Crystal & System & Functional & Density of states within about 0.2 eV of the Fermi level [states/eV per atom] & Spin polarisation near the Fermi level [%] & Largest spin moment on one atom [μB] \\
\hline
GdCu & (110) film, about 12 Å thick, with In for the outermost Cu & DFT-PBEsol & 0.955 & 5.09 & 7.081 \\